Simulation summary

amorphous SiO2 with 4.1 OH per 100 Å² of surface, (cyclopentadienyl)tris(dimethylamido)zirconium adsorbed, 1.45 nm² cell; transition-state theory on ωB97M-V//r²SCAN+rVV10 (remark: not checked against measurements; one patch of a glass that a learned potential made; the slab has a lower form); Arrhenius E_des for intact molecular desorption at 250 °C: 1.23 eV; decadic logarithm of the molecular desorption rate constant in s⁻¹ at 150 °C: 6.8; decadic logarithm of the molecular desorption rate constant in s⁻¹ at 250 °C: 9.6; decadic logarithm of the molecular desorption rate constant in s⁻¹ at 350 °C: 11.5; decadic logarithm of the molecular desorption rate constant in s⁻¹ at 450 °C: 12.8
a-Si3N4 surface bearing 4.3 NH2 groups and 4.3 NH groups per nm², C6H6 adsorbed, 1.16 nm² cell; transition-state theory on ωB97M-V//r²SCAN+rVV10 (remark: not checked against measurements; one patch of a glass that a learned potential made; the slab has a lower form); Arrhenius E_des for intact molecular desorption at 250 °C: 0.48 eV; decadic logarithm of the molecular desorption rate constant in s⁻¹ at 150 °C: 9.2; decadic logarithm of the molecular desorption rate constant in s⁻¹ at 250 °C: 10.3; decadic logarithm of the molecular desorption rate constant in s⁻¹ at 350 °C: 11.1; decadic logarithm of the molecular desorption rate constant in s⁻¹ at 450 °C: 11.6